crystal  space group  case  experiment  functional  remark  result
TaNbS4  P2/m  sheet, 1 layer  -  PBE+D3(BJ)  -  cleavage energy 0.58 J/m²
MoWGe2Si2  I41md  -  -  PBEsol  -  formation enthalpy -0.31 eV atom⁻¹
TaVRu2  P4/mmm  (1 1 0) surface, t_film = 6.2 Å  -  PET-MAD-S 1.6 (machine-learned potential)  -  surface energy 2.91 J/m²
CrB-type nickel monoboride  -  (1 0 0) surface, t_film = 4.3 Å  -  PBEsol  -  work function φ 4.94 eV
TiPBr  Pmmn  sheet, 2 layers  -  optB88-vdW  -  calculated electronic band gap 0.00 eV
ordered Ta0.5Nb1.5O5  P1  -  -  r2SCAN  -  electron band mass 1.41 m_e
Si4C2SnGe  Pm  -  -  r2SCAN  -  V/N 16.7 A^3/atom
SrHfRu4Si4  C2/m  (010) surface, 6.2 Å film  -  optB88-vdW  -  electronic density of states near the Fermi level (within about 0.2 eV) 0.635 states/eV per atom
ordered SnS0.5Se1.5  Pm  two-dimensional crystal, 2 ML  -  PBE+D3(BJ)  doubtful  electron affinity 5.38 eV
cinnabar HgTe  P3121  -  HgTe (F-43m): band gap 0.0 eV (300 K)  PBEsol  -  calculated largest energy gap near the Fermi level 0.402 eV; calculated E_gap (HOMO-LUMO) 0.402 eV
Mg2CdZn3O6  C2  -  -  SevenNet-0 (machine-learned potential)  -  V/N 13.1 A^3/atom
ordered Sn0.8Ge0.2Se0.2Te0.8  Cm  neutral Ge-on-Te antisite (site 3 of 4), 30 atoms per supercell, pure elements as reference  -  PBE  doubtful: it includes the strain energy of another functional's geometry  energy of formation 1.10 eV
Hg3Zn3Te2SSe3  P31m  -  -  PBE  -  compression modulus 44 GPa
Si2GeC  P-4m2  -  -  rev-vdW-DF2  -  electronic density of states near the Fermi level (within about 0.4 eV) 0.147 states/eV per atom
PdAu  R-3m  Ag incorporated on the Au sublattice, biaxially strained by +0.8% in the (0001) plane ({111} in cubic notation), 25% replaced by silver  -  r2SCAN  doubtful  electronic density of states near the Fermi level (within about 0.4 eV) 0.520 states/eV per atom
SnCuO2  P4mm  -  -  PBE+U  -  electronic density of states near the Fermi level (within about 0.2 eV) 0.383 states/eV per atom; Fermi velocity averaged over the Fermi surface 3.593 10⁵ m/s